Calculated properties

At the r2SCAN meta-GGA level, Sc2OSe2 (C2/m) shows a lattice thermal conductivity in its best direction at 300 K by the Boltzmann equation in r2SCAN of 10.74 W/(m K). According to r²SCAN+rVV10, MgGa2SnAs4 (I-42m) has a lattice thermal conductivity in its best direction at 300 K by the Boltzmann equation in r2SCAN of 16.33 W/(m K). According to r²SCAN+rVV10, Ca2ZnAsN (P21/m) has a lattice thermal conductivity in its best direction at 300 K by the Boltzmann equation in r2SCAN of 5.71 W/(m K). According to r²SCAN+rVV10, chalcopyrite LiGaTe2 (I-42d) has a lattice thermal conductivity in its best direction at 300 K by the Boltzmann equation in r2SCAN of 7.20 W/(m K). At the r2SCAN meta-GGA level, YIn3N4 (Cm) shows a lattice thermal conductivity in its best direction at 300 K by the Boltzmann equation in r2SCAN of 52.50 W/(m K). According to r2SCAN meta-GGA, BaSF (C2/m) has a lattice thermal conductivity in its best direction at 300 K by the Boltzmann equation in r2SCAN of 3.16 W/(m K). At the r2SCAN meta-GGA level, GaAl2As3 (Cc) shows a lattice thermal conductivity in its best direction at 300 K by the Boltzmann equation in r2SCAN of 42.70 W/(m K). According to r2SCAN meta-GGA, ZrSnO4 (P2/c) (temperature: 300) has a lattice thermal conductivity in its best direction at 300 K by the Boltzmann equation in r2SCAN of 14.04 W/(m K), a mean lattice thermal conductivity with one isotope of each element at 300 K by the Boltzmann equation in r2SCAN of 12.67 W/(m K), a share of the heat-carrying phonons' scattering that is by four-phonon collisions at 300 K by the Boltzmann equation in r2SCAN of 2.8 %, a free path beyond which half of the heat is carried at 300 K by the Boltzmann equation in r2SCAN of 48.2 nm, a lattice thermal conductivity along a at 300 K by the Boltzmann equation in r2SCAN of 13.83 W/(m K) and a lattice thermal conductivity along b at 300 K by the Boltzmann equation in r2SCAN of 10.37 W/(m K). According to r2SCAN meta-GGA, wolframite-type gallium tantalate (P2/c) has a lattice thermal conductivity in its best direction at 300 K by the Boltzmann equation in r2SCAN of 11.62 W/(m K). According to r2SCAN meta-GGA, TiSi2O6 (C2/c) has a lattice thermal conductivity in its best direction at 300 K by the Boltzmann equation in r2SCAN of 14.06 W/(m K). According to r2SCAN meta-GGA, CdInPS (R3m) has a lattice thermal conductivity in its best direction at 300 K by the Boltzmann equation in r2SCAN of 18.86 W/(m K). At the r2SCAN meta-GGA level, Na2SrO2 (P-3m1) shows a lattice thermal conductivity in its best direction at 300 K by the Boltzmann equation in r2SCAN of 5.62 W/(m K). According to r2SCAN meta-GGA, Be2SnSiP4 (I-4) has a lattice thermal conductivity in its best direction at 300 K by the Boltzmann equation in r2SCAN of 46.27 W/(m K). At the r2SCAN meta-GGA level, HfZr2N4 (Pnma) (temperature: 300) shows a lattice thermal conductivity in its best direction at 300 K by the Boltzmann equation in r2SCAN of 12.62 W/(m K), a mean lattice thermal conductivity with one isotope of each element at 300 K by the Boltzmann equation in r2SCAN of 7.27 W/(m K), a share of the heat-carrying phonons' scattering that is by four-phonon collisions at 300 K by the Boltzmann equation in r2SCAN of 4.1 %, a free path beyond which half of the heat is carried at 300 K by the Boltzmann equation in r2SCAN of 16.0 nm, a lattice thermal conductivity along a at 300 K by the Boltzmann equation in r2SCAN of 4.99 W/(m K) and a lattice thermal conductivity along b at 300 K by the Boltzmann equation in r2SCAN of 12.62 W/(m K). According to r2SCAN meta-GGA, MgAuF5 (P-1) has a lattice thermal conductivity in its best direction at 300 K by the Boltzmann equation in r2SCAN of 5.86 W/(m K). According to r2SCAN meta-GGA, OsGe (P213) has a lattice thermal conductivity in its best direction at 300 K by the Boltzmann equation in r2SCAN of 9.07 W/(m K). According to r2SCAN meta-GGA, Zr3SiO8 (P-43m) has a lattice thermal conductivity in its best direction at 300 K by the Boltzmann equation in r2SCAN of 7.40 W/(m K). At the r²SCAN+rVV10 level, Mg3Te2Se (Cc) shows a lattice thermal conductivity in its best direction at 300 K by the Boltzmann equation in r2SCAN of 9.07 W/(m K). According to r2SCAN meta-GGA, beta-calcium tetraborate has a lattice thermal conductivity in its best direction at 300 K by the Boltzmann equation in r2SCAN of 10.48 W/(m K). At the r2SCAN meta-GGA level, LaY3Sc4O12 (Pm) shows a lattice thermal conductivity in its best direction at 300 K by the Boltzmann equation in r2SCAN of 3.17 W/(m K). According to r2SCAN meta-GGA, CdInSbTe (R3m) has a lattice thermal conductivity in its best direction at 300 K by the Boltzmann equation in r2SCAN of 6.08 W/(m K). According to r²SCAN+rVV10, Li2HfP2 (P-4m2) (temperature: 300) has a lattice thermal conductivity in its best direction at 300 K by the Boltzmann equation in r2SCAN of 7.70 W/(m K), a mean lattice thermal conductivity with one isotope of each element at 300 K by the Boltzmann equation in r2SCAN of 6.82 W/(m K), a share of the heat-carrying phonons' scattering that is by four-phonon collisions at 300 K by the Boltzmann equation in r2SCAN of 5.8 %, a free path beyond which half of the heat is carried at 300 K by the Boltzmann equation in r2SCAN of 36.6 nm, a lattice thermal conductivity along a at 300 K by the Boltzmann equation in r2SCAN of 7.70 W/(m K) and a lattice thermal conductivity along b at 300 K by the Boltzmann equation in r2SCAN of 7.70 W/(m K). At the r2SCAN meta-GGA level, LaInO (P4/nmm) (temperature: 300) (remark: without scattering by electrons; metallic, and in good metals electrons carry most of the heat; the lattice part leaves out scattering by electrons, so may be too high) shows a lattice thermal conductivity in its best direction at 300 K by the Boltzmann equation in r2SCAN of 2.94 W/(m K), a mean lattice thermal conductivity with one isotope of each element at 300 K by the Boltzmann equation in r2SCAN of 2.30 W/(m K), a lattice thermal conductivity along a at 300 K by the Boltzmann equation in r2SCAN of 2.94 W/(m K), a lattice thermal conductivity along b at 300 K by the Boltzmann equation in r2SCAN of 2.94 W/(m K) and a lattice thermal conductivity along c at 300 K by the Boltzmann equation in r2SCAN of 0.99 W/(m K). At the r2SCAN meta-GGA level, orthorhombic zinc tin nitride (Pna21) shows a lattice thermal conductivity in its best direction at 300 K by the Boltzmann equation in r2SCAN of 45.56 W/(m K). At the r2SCAN meta-GGA level, BeSnAsP (I212121) (temperature: 300) shows a lattice thermal conductivity in its best direction at 300 K by the Boltzmann equation in r2SCAN of 25.69 W/(m K), a mean lattice thermal conductivity with one isotope of each element at 300 K by the Boltzmann equation in r2SCAN of 26.60 W/(m K), a share of the heat-carrying phonons' scattering that is by four-phonon collisions at 300 K by the Boltzmann equation in r2SCAN of 5.7 %, a free path beyond which half of the heat is carried at 300 K by the Boltzmann equation in r2SCAN of 346.3 nm, a lattice thermal conductivity along a at 300 K by the Boltzmann equation in r2SCAN of 25.37 W/(m K) and a lattice thermal conductivity along b at 300 K by the Boltzmann equation in r2SCAN of 25.69 W/(m K). According to r²SCAN+rVV10, Ca4Se3S (R3m) has a lattice thermal conductivity in its best direction at 300 K by the Boltzmann equation in r2SCAN of 4.99 W/(m K). According to r2SCAN meta-GGA, ZnAlSbTe (R3m) has a lattice thermal conductivity in its best direction at 300 K by the Boltzmann equation in r2SCAN of 16.11 W/(m K). According to r²SCAN+rVV10, cristobalite-like GeSe2 (I-42d) has a lattice thermal conductivity in its best direction at 300 K by the Boltzmann equation in r2SCAN of 4.75 W/(m K). At the r2SCAN meta-GGA level, Mg3CdS4 (P-43m) shows a lattice thermal conductivity in its best direction at 300 K by the Boltzmann equation in r2SCAN of 12.69 W/(m K). According to r2SCAN meta-GGA, stannite CuZn2InS4 has a lattice thermal conductivity in its best direction at 300 K by the Boltzmann equation in r2SCAN of 13.61 W/(m K) and a rise in the lattice thermal conductivity in r2SCAN at 300 K with one isotope of each element of 1.39 %. According to r2SCAN meta-GGA, defect zinc-blende Si3P4 has a lattice thermal conductivity in its best direction at 300 K by the Boltzmann equation in r2SCAN of 38.95 W/(m K) and a rise in the lattice thermal conductivity in r2SCAN at 300 K with one isotope of each element of 2.06 %. At the r²SCAN+rVV10 level, MgZn4Te5 (I-4) (temperature: 300) shows a lattice thermal conductivity in its best direction at 300 K by the Boltzmann equation in r2SCAN of 14.59 W/(m K), a mean lattice thermal conductivity with one isotope of each element at 300 K by the Boltzmann equation in r2SCAN of 14.80 W/(m K), a share of the heat-carrying phonons' scattering that is by four-phonon collisions at 300 K by the Boltzmann equation in r2SCAN of 21.1 %, a free path beyond which half of the heat is carried at 300 K by the Boltzmann equation in r2SCAN of 485.6 nm, a lattice thermal conductivity along a at 300 K by the Boltzmann equation in r2SCAN of 14.59 W/(m K) and a lattice thermal conductivity along b at 300 K by the Boltzmann equation in r2SCAN of 14.59 W/(m K).